First-principles data

Q: What does PBE give for the (110) surface of tetragonal SiS2 (I-42d) (13.4 Å film)?
A: The avg. NN distance rNN is 2.115 Å, the vertical distance between the film's topmost and bottommost nuclei is 13.89 Å and the minimum interatomic distance is 1.955 Å.

Q: What does PBEsol give for the (1 1 0) surface of periclase (MgO) (8.9 Å thick film)?
A: The avg. NN distance rNN is 2.035 Å, the vertical distance between the film's topmost and bottommost nuclei is 7.365 Å and the minimum interatomic distance is 2.005 Å.

Task: estimate the PBEsol result for the (1 1 0) surface of NbCoPb (F4̄3m, No. 216) (4.2 Å thick film).
Answer: avg. NN distance rNN 2.414 Å, vertical distance between the film's topmost and bottommost nuclei 2.963 Å and minimum interatomic distance 2.265 Å

Q: What does PBE give for the (10-10) surface of InSn (P63/mmc) (4.0 Å film)?
A: The avg. NN distance rNN is 3.026 Å, the vertical distance between the film's topmost and bottommost nuclei is 2.162 Å and the minimum interatomic distance is 3.026 Å.

Q: What does PBEsol give for the (1 1 0) surface of ScAg₂Al (Fm3̄m, No. 225) (9.2 Å thick film)?
A: The avg. NN distance rNN is 2.777 Å, the vertical distance between the film's topmost and bottommost nuclei is 7.085 Å and the minimum interatomic distance is 2.746 Å.

Task: estimate the PBEsol result for the (101̄0) surface of TiCrSb₂ (P3̄m1, No. 164) (14.0 Å thick film).
Answer: avg. NN distance rNN 2.704 Å, vertical distance between the film's topmost and bottommost nuclei 12.87 Å and minimum interatomic distance 2.678 Å

Q: What does PBEsol give for the (0 0 1) surface of HfO₂ (Pbca, No. 61) (5.0 Å thick film)?
A: The avg. NN distance rNN is 2.010 Å, the vertical distance between the film's topmost and bottommost nuclei is 4.214 Å and the minimum interatomic distance is 1.952 Å.

Q: What does PBE give for the (1 1 0) surface of D03 Fe₃Al (6.1 Å thick film)?
A: The avg. NN distance rNN is 2.464 Å, the vertical distance between the film's topmost and bottommost nuclei is 4.272 Å and the minimum interatomic distance is 2.416 Å.

Q: What does PBEsol give for the (001) surface of FeMoSi2 (P21) (9.4 Å film)?
A: The avg. NN distance rNN is 2.351 Å, the vertical distance between the film's topmost and bottommost nuclei is 8.006 Å and the minimum interatomic distance is 2.280 Å.

Task: estimate the PBE result for the (1 0 0) surface of ordered Mg₀.₅Zn₀.₅O (Pmn2₁, No. 31) (5.0 Å thick film).
Answer: avg. NN distance rNN 1.920 Å, vertical distance between the film's topmost and bottommost nuclei 3.312 Å and minimum interatomic distance 1.889 Å

Q: What does PBEsol give for the (001) surface of MgGeO3 (C2/m) (12.5 Å film)?
A: The avg. NN distance rNN is 1.877 Å, the vertical distance between the film's topmost and bottommost nuclei is 10.47 Å and the minimum interatomic distance is 1.743 Å.

Q: What does PBE give for the (1 0 0) surface of AlVO₄ (I4̄m2, No. 119) (3.7 Å thick film)?
A: The avg. NN distance rNN is 1.764 Å, the vertical distance between the film's topmost and bottommost nuclei is 2.694 Å and the minimum interatomic distance is 1.680 Å.